## Cs5ScO2I4 (space group P-1)
r²SCAN results
net spin moment: 0.00 μB per atom

## Be4Br3F5 (space group P1)
HSE06 results
net spin moment: 0.00 μB per atom